Simulation summary

PBEsol gives cubic perovskite TaAgO$_{3}$ a hole mass (harmonic mean over directions) of 1.670 m_e, a shear modulus (Hill average) of 91.64 GPa, a Young's modulus (Hill average) of 241.6 GPa, an elastic constant C11 of 453.6 GPa and an elastic constant C12 of 105.6 GPa. r²SCAN+D3(BJ) predicts that C$_{4}$H$_{5}$N$_{3}$O$_{2}$ (No. 1) (-2% uniaxial strain parallel to [010]) (remark: doubtful: it relaxed to a cell whose proportions differ from the given one's by over 8%) has a hole mass (harmonic mean over directions) of 1.796 m_e, an energy relative to the unstrained cell of 0.461 meV/atom and a uniaxial stress, positive in tension of -0.867 GPa. TASK predicts that Al$_{2}$IrCoBe$_{8}$ (No. 115) has a hole mass (harmonic mean over directions) of 0.277 m_e and a median energy of the optical transitions of 3.342 eV. vdW-DF-cx gives Rh$_{3}$Li$_{2}$NaS$_{6}$ (No. 148) (-0.8% uniaxial strain parallel to [0001]) a hole mass (harmonic mean over directions) of 1.290 m_e. rVV10 gives C7H5NO5 (P-1) (-0.75% biaxial strain in the (001) plane) a hole mass (harmonic mean over directions) of 2.639 m_e, an energy relative to the unstrained cell of 0.079 meV/atom and a mean in-plane stress, positive in tension of -0.216 GPa. MGGAC predicts that FeN3O3Br (P63mc) (remark: doubtful) has a hole mass (harmonic mean over directions) of 5.005 m_e. PBEsol gives Zn4SSe2Te (Pmm2) (remark: doubtful) a hole mass (harmonic mean over directions) of 0.429 m_e. r2SCAN gives Sc2TaNbO8 (P2) (remark: doubtful) a hole mass (harmonic mean over directions) of 2.534 m_e.